According to transition-state theory on optB88-vdW//r2SCAN+rVV10, MoCl5 adsorbed on a full inhibitor layer of butanethiol (bound by BuSH → C4H9S* + H*; 0.7 per nm²) on a-SiO2 in the dried state (surface concentration of free OH: 1.4/nm²) with Si sites that are strained and exposed (1.45 nm² supercell) (remark: not checked against measurements; one patch of a glass that a learned potential made; the slab has a lower form; with estimated vibrations) has a Arrhenius activation energy of molecular desorption (400 °C) of 0.90 eV, a log10 of the rate constant of molecular desorption in s⁻¹ (250 °C) of 9.7, a log10 of the rate constant of molecular desorption in s⁻¹ (400 °C) of 11.7 and a log10 of the rate constant of molecular desorption in s⁻¹ (550 °C) of 12.9.